crystal & case & method & remark & barrier to permeation (highest point of the easiest path through the glass, relative to the free gas) [eV] & barrier to diffusion (highest point of the easiest path through the glass, relative to the lowest site) [eV] \\
\hline
amorphous SiO2 of ordinary density, built by bond switching & one Ar atom, at one cell's bottleneck, in a ring of 7 Si and 7 O atoms, centred 2.22 Å from the nearest atom of the undisturbed glass, closest contact Ar to O 2.62 Å & PBE0-D3(BJ) on r2SCAN+rVV10 geometries & the same calculation in r2SCAN+rVV10 missed its lab check on average over such films; the glass is a bond-switching model & 1.40 & 1.65 \\
OSG network (SiCOH) of composition Si$_{27}$C$_{18}$O$_{45}$H$_{54}$ with 1.5 silicon atoms per CH3 group & one NH3 molecule, at the limiting aperture of a single model cell, centered 2.18 Å from the closest atom of the undeformed glass, with a nearest contact of 2.12 Å from diffusant H to network H & rev-vdW-DF2 on r2SCAN+rVV10 geometries & not checked against measurements; the glass is a bond-switching model & -0.13 & 0.19 \\